Computed values

Q: What does DFT-PBEsol give for wurtzite Al0.75Sc0.25N with B on 8.33% of the cation sites ((0001) film at -1% biaxial strain, one quasi-random Al32Sc12B4N48 cell) (remark: the same calculation in r2SCAN+rVV10 missed its lab check)?
A: The electromechanical coupling kt² is 13.8 %.